First-principles data

| Crystal | Symmetry | Case | Method | Zero-phonon line for hole capture in charge state -2 [eV] | E_rel (h⁺ capture at q = -2) [eV] | Average phonon energy for hole capture in charge state -2 [meV] | Lower bound on the Huang–Rhys factor S for hole capture in charge state -2 | Classical NMP hole-capture barrier (initial charge state -2) [eV] | Emission peak energy for radiative hole capture in charge state -2 [eV] |
|---|---|---|---|---|---|---|---|---|---|
| cubic Sc₂GeSe₄ | Fd-3m, cubic | Ge-on-Se antisite | r2SCAN+rVV10 with HSE06 band edges | 0.66 | 0.12 | 24 | 5.2 | 0.57 | 0.53 |